RhCo$_6$Pt in P$\bar{6}$m2, #187 / TPSS (remark: doubtful: it includes the strain energy of another functional's geometry) / heat of formation: -0.03 eV/atom
SrAg$_6$Sn$_2$ in P4/mmm, #123 / hybrid DFT (HSE06) / volume: 22.4 Å3/atom
Sr$_2$Au$_2$PAs in P$\bar{6}$m2, #187 / DFT-PBEsol / c$_{44}$: 31.64 GPa / polycrystalline Poisson's ratio ν (Hill average): 0.256 / polycrystalline longitudinal elastic wave velocity v$_l$: 3.888 km/s / polycrystalline shear wave velocity: 2.226 km/s / Θ$_D$ (elastic): 257.7 K
Ti$_4$MoWNi$_2$ in P4/mmm, #123 / hybrid DFT (HSE06) / computed VBM–CBM gap: 0.00 eV
Ca3Mg6BiSb2As3 in P31m / BEEF-vdW / volume: 26.9 Å3/atom
InGeP in P3m1, #156, under biaxial strain of +0.75% in the (0001) plane / PET-OMat-S (machine-learned potential) / E$_{strained}$ − E$_{unstrained}$: 1.126 meV atom⁻¹ / average of the two in-plane principal stresses (tension taken as positive): 0.925 GPa
ordered Sn$_{1.5}$Si$_{1.5}$Pb in P3m1, #156, at the lattice parameters of Sn$_3$Ge$_2$Si$_3$ / DFT (r2SCAN) / electronic density of states near the Fermi level (within about 0.2 eV): 0.113 states/eV per atom
BaIn in P-1 / DFT-PBEsol / Θ$_D$ (elastic): 119.9 K
C$_{16}$H$_{22}$Br$_6$F$_2$Sb$_2$Sn in P$\bar{1}$, #2 / vdW-DF2 / volume: 15.0 Å3/atom
Al$_3$B$_3$Sb$_4$As$_2$ in P3m1, #156, -2.4% biaxial (0001) strain at constant perpendicular cell length / r2SCAN+SOC / computed VBM–CBM gap: 0.00 eV
Cr$_2$Ir$_3$Pt$_3$ in Fmmm, #69, at the lattice parameters of Cr$_2$Co$_3$Ir$_3$ / DFT-PBEsol / electronic density of states near the Fermi level (within about 0.2 eV): 0.774 states/eV per atom / near-E$_F$ spin polarization: 43.06 % / largest single-site spin moment (m$_{max}$): 1.774 Bohr magnetons
Ba2RuZnO6 in Fm-3m / DFT (r2SCAN) (remark: not the ground state) / incompressibility: 141 GPa
K$_3$Ag$_2$AuAs$_2$ in P2$_1$/m, #11 / hybrid DFT (HSE06) / energy relative to the C2/m ordering: 4.172 meV atom⁻¹
VPt4S6Se4 in P3m1 / r2SCAN+rVV10 / volume: 19.6 Å3/atom
FeIr$_7$ in Fm$\bar{3}$m, #225 / BEEF-vdW (remark: not the ground state) / electronic density of states near the Fermi level (within about 0.2 eV): 0.984 states/eV per atom / near-E$_F$ spin polarization: 19.95 % / largest single-site spin moment (m$_{max}$): 2.939 Bohr magnetons
Cd$_2$Hg$_2$ZnTe$_5$ in I$\bar{4}$m2, #119 / AM05 / lowest optical-branch frequency at the BZ center (negative for an imaginary mode): 18.77 cm-1